Computed values

compound & symmetry & case & theory & result \\
\hline
Eu$_{2}$(OH)F$_{3}$ & Pmn2$_{1}$ & - & r²SCAN+U, with Eu²⁺ and U = 5 eV & bottom of the unoccupied 4f states (r2SCAN+U) 13.9 eV; top of the occupied 4f states (r2SCAN+U) 3.2 eV \\
CaEu(CO$_{3}$)$_{2}$ & Pmn2$_{1}$ & - & r²SCAN+U, with Eu²⁺ and U = 5 eV & bottom of the unoccupied 4f states (r2SCAN+U) 13.0 eV; top of the occupied 4f states (r2SCAN+U) 2.3 eV \\
EuAsO$_{2}$I & Cmcm & - & r²SCAN+U, with Eu²⁺ and U = 5 eV & bottom of the unoccupied 4f states (r2SCAN+U) 11.1 eV; top of the occupied 4f states (r2SCAN+U) 0.6 eV \\
Eu$_{2}$MgH$_{6}$ & P$\bar{3}$m1 & - & r²SCAN+U, with Eu²⁺ and U = 5 eV & bottom of the unoccupied 4f states (r2SCAN+U) 9.3 eV; top of the occupied 4f states (r2SCAN+U) -1.0 eV \\
SrCeN$_{2}$ & Pmm2 & U: 5, valence: 4 & r²SCAN+U, with Ce⁴⁺ and U = 5 eV & bottom of the unoccupied 4f states (r2SCAN+U) 0.5 eV \\
SrEuH$_{4}$ & P2$_{1}$/m & - & r²SCAN+U, with Eu²⁺ and U = 5 eV & bottom of the unoccupied 4f states (r2SCAN+U) 11.3 eV; top of the occupied 4f states (r2SCAN+U) 1.0 eV \\
Eu2IF3 & P-3m1 & - & r²SCAN+U, with Eu²⁺ and U = 5 eV & bottom of the unoccupied 4f states (r2SCAN+U) 12.2 eV; top of the occupied 4f states (r2SCAN+U) 1.4 eV \\
NaEu$_{2}$ReH$_{6}$ & Fm$\bar{3}$m & - & r²SCAN+U, with Eu²⁺ and U = 5 eV & bottom of the unoccupied 4f states (r2SCAN+U) 9.6 eV; top of the occupied 4f states (r2SCAN+U) -1.0 eV \\